Within r2SCAN+U, AlNiCuF6 (#163) is found to have a net moment of 0.00 μB per atom. Within DFT (r2SCAN), Ga2ZnSr6 (#71) is found to have a net moment of 0.02 μB per atom. Within r2SCAN+rVV10, Ga2PtBa8 (#12) is found to have a net moment of 0.05 μB per atom. In2ZnSc2 (#38) was studied in DFT (r2SCAN), where its net moment equals 0.14 μB per atom. Within DFT (r2SCAN), Ag2USb2S6 (C2/m) is found to have a net moment of 0.00 μB per atom. Within r2SCAN+rVV10, Cr2SbTe6 (#162) is found to have a net moment of 0.00 μB per atom. Cu3K2As4O12 (#12) was studied in r2SCAN+U, where its net moment equals 0.00 μB per atom. WTlCs2F6 (#225) was studied in r2SCAN+U, where its net moment equals 0.30 μB per atom.